First-principles data

| Formula | Symmetry | Case | Method | Result |
|---|---|---|---|---|
| MnFeCo2Ni4 | P4mm | Zn substituting for Ni (next to 4 Co, 4 Fe and 4 Ni), 1 in 16 | r²SCAN+rVV10 | average DOS within approximately ±0.4 eV of the Fermi level 0.696 states/eV per atom; DOS spin polarization near EF -51.72 %; total magnetic moment per cell 49.11 Bohr magnetons; largest single-site spin moment (m_max) 3.558 Bohr magnetons |
| 1T-NbS2 | P-3m1 | Li substituting for Nb, 1 in 9 | rVV10 | average DOS within approximately ±0.4 eV of the Fermi level 0.425 states/eV per atom |